According to harmonic transition-state theory on rev-vdW-DF2, the reaction Ir(acac)(CO)2* → Ir(CO)2* + acac* on Ir(211) precovered with 7.7 O per nm² (1.82 nm² cell, acac: acetylacetonate) (remark: this method missed its lab check on clean surfaces' barriers; an adsorbed state may be short-lived; it may split as it lands; may be too fast, as any rise to the separated fragments isn't counted) has a log10(k$_1$/s⁻¹), forward step, T = 200 °C of 5.9, a log10(k$_1$/s⁻¹), forward step, T = 300 °C of 7.2 and a log10(k$_1$/s⁻¹), forward step, T = 400 °C of 8.2.

According to harmonic transition-state theory on optB88-vdW//rev-vdW-DF2, the reaction Cu(P(CH3)3)(acac)* → Cu(P(CH3)3)* + acac* on Al/Cu-terminated η2-CuAl(001) (axes b < c < a) (acac: acetylacetonate) (remark: the same calculation in rev-vdW-DF2 missed its lab check on barriers) has a log10(k$_1$/s⁻¹), forward step, T = 200 °C of 9.7, a log10(k$_1$/s⁻¹), forward step, T = 300 °C of 10.2, a log10(k$_1$/s⁻¹), forward step, T = 400 °C of 10.5, a log10 of the reverse rate coefficient in s⁻¹ per surface site at 300 °C, for unit coverages of the reacting species of 4.9 and a log10 of the reactive uptake coefficient per gas-surface collision at T = 300 °C of 0.0.

At the harmonic transition-state theory on RPBE//rev-vdW-DF2 level, the elementary step H$_2$* → 2 H* on the Al-terminated (110) surface of Al$_3$Ta bearing 17.2 preadsorbed Al per nm² (cell cross-section 1.4 nm^2) (remark: a stray imaginary mode, so a lower structure may lie near) shows a log10(k$_1$/s⁻¹), forward step, T = 200 °C of -3.0, a log10(k$_1$/s⁻¹), forward step, T = 300 °C of -0.8 and a log10(k$_1$/s⁻¹), forward step, T = 400 °C of 0.7.

At the harmonic transition-state theory on optB88-vdW//rev-vdW-DF2 level, the reaction Ru(dmpd)2* + O* → Ru(CH3C(CH2)CHC(CH2)CH2)(dmpd)* + OH* on Ru(10-15) precovered with 5.9 O per nm² (1.69 nm² cell, dmpd: 2,4-dimethylpentadienyl) (remark: the same calculation in rev-vdW-DF2 missed its lab check on clean surfaces' barriers; the layer rearranges into a higher form than its reference, and a lower one may exist; the search may have missed a lower arrangement of the layer; may be too fast, as any rise to the separated fragments isn't counted) shows a 200 °C forward rate constant per site at unit coverages, log10(k/s⁻¹) of -0.3, a 300 °C forward rate constant per site at unit coverages, log10(k/s⁻¹) of 2.0 and a 400 °C forward rate constant per site at unit coverages, log10(k/s⁻¹) of 3.7.

At the harmonic transition-state theory on RPBE//rev-vdW-DF2 level, the reaction Al(CH3CH(CH2)CH3)(Me-amd)* → Al(Me-amd)* + CH3CH(CH2)CH3* on Al/Cu-terminated θ-CuAl2(101) (Me-amd: N,N'-dimethylacetamidinate) shows a log10(k$_1$/s⁻¹), forward step, T = 200 °C of 8.4, a log10(k$_1$/s⁻¹), forward step, T = 300 °C of 9.3, a log10(k$_1$/s⁻¹), forward step, T = 400 °C of 9.9 and a log10 of the reverse rate coefficient in s⁻¹ per surface site at 300 °C, for unit coverages of the reacting species of 10.1.

According to harmonic transition-state theory on rev-vdW-DF2, the reaction MoH2(EtCp)2* → MoH(EtCp)2* + H* on Mo(110) (remark: this method missed its lab check on barriers; an adsorbate's ring lies on the surface, and has nearly left its metal; it probably has a faster way to split) has a log10(k$_1$/s⁻¹), forward step, T = 200 °C of 12.0, a log10(k$_1$/s⁻¹), forward step, T = 300 °C of 12.3, a log10(k$_1$/s⁻¹), forward step, T = 400 °C of 12.4 and a log10 of the reverse rate coefficient in s⁻¹ per surface site at 300 °C, for unit coverages of the reacting species of 10.1.

According to harmonic transition-state theory on rev-vdW-DF2, the reaction Ti(NH3)CpCl* → TiCpCl* + NH3* on N/Ti-terminated TiN(100) (remark: this method missed its lab check on barriers) has a log10(k$_1$/s⁻¹), forward step, T = 200 °C of 12.0, a log10(k$_1$/s⁻¹), forward step, T = 300 °C of 12.2, a log10(k$_1$/s⁻¹), forward step, T = 400 °C of 12.3 and a log10 of the reverse rate coefficient in s⁻¹ per surface site at 300 °C, for unit coverages of the reacting species of 9.4.

According to harmonic transition-state theory on r2SCAN+rVV10//rev-vdW-DF2, the dissociation of adsorbed SiClCH3 into adsorbed SiCH3 and Cl on Mo/Si-terminated tetragonal MoSi2(110) (remark: the same calculation in rev-vdW-DF2 missed its lab check on barriers) has a log10(k$_1$/s⁻¹), forward step, T = 200 °C of 12.3, a log10(k$_1$/s⁻¹), forward step, T = 300 °C of 12.3, a log10(k$_1$/s⁻¹), forward step, T = 400 °C of 12.4 and a log10 of the reverse rate coefficient in s⁻¹ per surface site at 300 °C, for unit coverages of the reacting species of 9.0.

At the harmonic transition-state theory on rev-vdW-DF2 level, the reaction Ni(CO)$_4$* → Ni(CO)$_3$* + CO* on Si-terminated NiSi$_2$(111) precovered with 2.6 N(CH$_3$)$_2$ per nm² (cell cross-section 1.15 nm^2) (remark: this method missed its lab check on clean surfaces' barriers; an adsorbed state may be short-lived; may be too fast, as any rise to the separated fragments isn't counted) shows a log10(k$_1$/s⁻¹), forward step, T = 200 °C of 1.4, a log10(k$_1$/s⁻¹), forward step, T = 300 °C of 3.0 and a log10(k$_1$/s⁻¹), forward step, T = 400 °C of 4.2.

At the harmonic transition-state theory on rev-vdW-DF2 level, the reaction Hf(CH3O)(MeCp)2N* → Hf(CH3O)(MeCp)2* + N* on Hf/N-terminated HfN(100) (remark: this method missed its lab check on barriers) shows a log10(k$_1$/s⁻¹), forward step, T = 200 °C of -16.4, a log10(k$_1$/s⁻¹), forward step, T = 300 °C of -11.3, a log10(k$_1$/s⁻¹), forward step, T = 400 °C of -7.7 and a log10 of the reverse rate coefficient in s⁻¹ per surface site at 300 °C, for unit coverages of the reacting species of 8.1.

According to harmonic transition-state theory on RPBE//rev-vdW-DF2, the reaction Zr(CH3)2Cp2* + H* → Zr(CH3)Cp2* + CH4* on Al-terminated D023-ZrAl3(110) (remark: the barrier may be far too high, as the path may not begin at the reactant's lowest pose) has a 200 °C forward rate constant per site at unit coverages, log10(k/s⁻¹) of 0.3, a 300 °C forward rate constant per site at unit coverages, log10(k/s⁻¹) of 2.4, a 400 °C forward rate constant per site at unit coverages, log10(k/s⁻¹) of 3.9 and a log10 of the reverse rate coefficient in s⁻¹ per surface site at 300 °C, for unit coverages of the reacting species of -6.3.

According to harmonic transition-state theory on rev-vdW-DF2, the reaction Mo(NH3)Cp2* → Mo(NH3)(Cp)* + (Cp)* on Mo/N-terminated β-Mo2N(001) (remark: this method missed its lab check on barriers; an adsorbate's ring lies on the surface, and has nearly left its metal; the barrier may be far too high, as the path may not begin at the reactant's lowest pose; no saddle was found on the path) has a log10(k$_1$/s⁻¹), forward step, T = 200 °C of 8.3, a log10(k$_1$/s⁻¹), forward step, T = 300 °C of 9.4 and a log10(k$_1$/s⁻¹), forward step, T = 400 °C of 10.3.

According to harmonic transition-state theory on rev-vdW-DF2, the reaction SiH$_4$* → SiH$_3$* + H* on Si-terminated CoSi$_2$(111) precovered with 6.3 CH$_2$CHCH$_2$ per nm² (cell cross-section 1.12 nm^2) (remark: this method missed its lab check on clean surfaces' barriers; the surface itself rearranges; the barrier may be too high, as the path starts above the reactants' lowest state; the layer rearranges into a higher form than its reference, and a lower one may exist; the search may have missed a lower arrangement of the layer; the barrier may be too low, as DFT didn't follow the whole path) has a log10(k$_1$/s⁻¹), forward step, T = 200 °C of -12.9, a log10(k$_1$/s⁻¹), forward step, T = 300 °C of -8.8 and a log10(k$_1$/s⁻¹), forward step, T = 400 °C of -5.8.

At the harmonic transition-state theory on rev-vdW-DF2 level, the reaction SiH3Cl* → SiH2Cl* + H* on Si-terminated C54-TiSi2(111) precovered with 3.9 (Cp) per nm² (cell cross-section 1.82 nm^2) (remark: this method missed its lab check on clean surfaces' barriers; the layer has a lower arrangement that the search missed; the barrier may be too high, as the path starts above the reactants' lowest state; the path may rise further; only an estimate, as no saddle converged) shows a log10(k$_1$/s⁻¹), forward step, T = 200 °C of -0.1, a log10(k$_1$/s⁻¹), forward step, T = 300 °C of 1.8, a log10(k$_1$/s⁻¹), forward step, T = 400 °C of 3.2 and a log10 of the reactive uptake coefficient at 300 °C, excluding site blocking by the layer of -10.5.

At the harmonic transition-state theory on RPBE//rev-vdW-DF2 level, the reaction H2O* + I* → HI* + OH* on Ni/Si-terminated NiSi(010) (axes b < a < c) shows a 200 °C forward rate constant per site at unit coverages, log10(k/s⁻¹) of 4.2, a 300 °C forward rate constant per site at unit coverages, log10(k/s⁻¹) of 5.7, a 400 °C forward rate constant per site at unit coverages, log10(k/s⁻¹) of 6.8 and a log10 of the reverse rate coefficient in s⁻¹ per surface site at 300 °C, for unit coverages of the reacting species of 8.2.

At the harmonic transition-state theory on RPBE//rev-vdW-DF2 level, the reaction AlH(CH$_3$)$_2$* → AlH(CH$_3$)* + CH$_3$* on the Al/Ir termination of IrAl(110) precovered by CH$_2$CHCH$_2$ at 2.9 per nm² (cell cross-section 1.02 nm^2) (remark: the barrier may be far too high, as the path may not begin at the reactant's lowest pose) shows a log10(k$_1$/s⁻¹), forward step, T = 200 °C of -1.1, a log10(k$_1$/s⁻¹), forward step, T = 300 °C of 1.3, a log10(k$_1$/s⁻¹), forward step, T = 400 °C of 3.0 and a log10 of the reactive uptake coefficient at 300 °C, excluding site blocking by the layer of -2.8.